{"compound": "amorphous InGaZnO4 of low density (5.53 g/cm³)", "system": "Ga atom (bonded to 4 O; 3.55 Å from the defect) at an O vacancy (charge 0; the missing O was bonded to 2 In and 2 Zn; nearest metals In at 1.6 Å, In at 1.9 Å, Zn at 2.4 Å, Zn at 3.1 Å and Ga at 3.6 Å)", "method": "r2SCAN meta-GGA", "remark": "such values missed their lab check; a learned potential made the glass", "quadrupole coupling C_Q of ⁷¹Ga [MHz]": -17.7, "field-gradient asymmetry η": 0.78}